First-principles data

Neutral silicon on the carbon site (Si(C)) in SnSi3CGe3 in R3m (32-atom supercell, referenced to the pure elements) was studied in optB88-vdW (remark: doubtful: it includes the strain energy of another functional's geometry), where its energy of formation equals -0.71 eV.

Within r²SCAN, a neutral gallium monovacancy (V(Ga)) in rhombohedral GaF3 (in the gallium-rich limit, using a cell of 32 atoms) (remark: doubtful: it includes the strain energy of another functional's geometry) is found to have an energy of formation of 15.28 eV.

Within r²SCAN, a neutral Ti vacancy in TiGa3 in Pm-3m (32-atom cell, Ga-rich) (remark: doubtful) is found to have an energy of formation of -0.66 eV.

Neutral zinc on the bismuth site (Zn(Bi)) in KZnBi in P4/nmm (24-atom supercell, referenced to the pure elements) was studied in PET-OMAD-S (machine-learned potential), where its energy of formation equals 1.44 eV.

Within PET-MAD-S 1.6+D3(BJ) (machine-learned potential), a neutral tellurium monovacancy (V(Te)) (site 4 of 4) in ordered Cd0.5Zn0.5Te in P1 (32-atom supercell, referenced to the pure elements) is found to have an energy of formation of 3.06 eV.

Within PET-OMat-S (machine-learned potential), a neutral Se vacancy in Sn2S3Se in Imm2 (24-atom cell, from the pure elements) is found to have an energy of formation of 1.23 eV.

Within MACE-MPA-0 (machine-learned potential), the neutral zinc self-interstitial (Zn(i)) in ordered ZnS0.5Se0.5 in R3m (28-atom supercell, referenced to the pure elements) is found to have an energy of formation of 2.25 eV.

Within optB88-vdW, a neutral selenium monovacancy (V(Se)) in NbSnS3Se in P3m1 (24-atom supercell, referenced to the pure elements) (remark: doubtful: it includes the strain energy of another functional's geometry) is found to have an energy of formation of 2.18 eV.

Within GGA-PBE, a neutral Na-on-Y antisite (site 2 of 2) in NaLiY2O4 in P21 (32-atom cell, from the pure elements) (remark: doubtful: it includes the strain energy of another functional's geometry) is found to have an energy of formation of 8.74 eV.

Within GGA-PBE, a neutral N vacancy (next to 2 Ge and 1 Si) in Ge3Si3N8 in R3 (28-atom cell, from the pure elements) is found to have an energy of formation of 3.04 eV.

Neutral niobium on the carbon site (Nb(C)) (site 4 of 4) in VTa2NbC4 in Pmm2 (32-atom supercell, referenced to the pure elements) was studied in r²SCAN, where its energy of formation equals 4.99 eV.

Within PET-OMAD-S (machine-learned potential), a neutral hafnium monovacancy (V(Hf)) in HfTi2N3 in I4/mmm (30-atom supercell, referenced to the pure elements) is found to have an energy of formation of 3.40 eV.